Simulation summary

RPBE ΔSCF on r²SCAN+rVV10 geometries gives a surface Ti atom (bonded to 5 N, and to Cl of the adsorbate; level with the adsorbate-free surface's top heavy atom; one of 4 alike) beside intact adsorbed WCl5 on bare (100) face of TiN (θ = 0.86 nm⁻²) (remark: its lab check passed, but had no case like this; its calibration, in a metal, may not carry over) a Ti 2p3/2 core-level binding energy (CLBE, Fermi-level reference, aligned to one measured peak) of 454.81 eV.